First-principles data

Formula	Symmetry	System	Functional	Remark	Result	experimental value
rutile-type silica	-	-	MACE-MPA-0 (machine-learned potential)	-	E_form -2.78 eV atom⁻¹	formation enthalpy -874.4 kJ/mol (stishovite, 298 K)
BaSr2Ti3O9	P4/mmm	neutral O vacancy (site 1 of 4), 30-atom cell	DFT (PBEsol)	doubtful: the moment doesn't fit the electron count, so bands are partly filled on this k-mesh	net μ_spin per cell 1.003 Bohr magnetons; maximum local spin moment 0.121 Bohr magnetons	-
Ti3InO6	R3	-	MACE-MPA-0 (machine-learned potential)	-	atomic volume 11.3 Å³ per atom	-
Ta2Se5	Pbam	neutral Se vacancy (site 1 of 3), 28-atom cell	DFT (PBEsol)	-	mean outward NN displacement Δr around the defect 0.062 Å; largest host-atom relaxation distance 0.808 Å	-
W2SSe3	P3m1	neutral Se on the S site, 24-atom cell, from the pure elements	PBE+D3(BJ)	-	defect formation enthalpy ΔHf 0.54 eV	-
TiTaAl4	Amm2	-	MACE-MPA-0 (machine-learned potential)	-	minimum optical phonon frequency ω_min at the Γ point (imaginary modes negative) 147.8 cm-1	-
titanium disulfide	P-3m1	neutral Ti vacancy, 27-atom cell, S-rich	PET-OMAD-S (machine-learned potential)	doubtful: it includes the strain energy of another functional's geometry	defect formation enthalpy ΔHf 3.32 eV	-
In5P2As2Sb	I-4m2	(100) face, 4.3 Å film	DFT (PBE)	doubtful: it includes the strain energy of another functional's geometry	surface energy σ 0.37 J/m^2	-
Sn2Ge2TeSe3	Cm	-	DFT (PBE)	-	E_form -0.31 eV atom⁻¹	-
Sc2InAlO6	R3	Cd-on-Al substitution, 1 in 4	HSE06 hybrid DFT	-	computed widest DOS gap near the Fermi level EF 4.417 eV; computed HOMO-LUMO gap 0.000 eV; net μ_spin per cell 1 Bohr magnetons; maximum local spin moment 0.142 Bohr magnetons	-
W2Mo	-	slab model of the (001) surface, about 14 Å thick, with Nb for the outermost W	DFT (PBE)	-	DOS within ~0.2 eV of EF 0.912 states/eV per atom	-
InGaTe5	I-4	(100) face, 15.9 Å film	DFT (PBEsol)	-	electron affinity (EA) 4.48 eV	-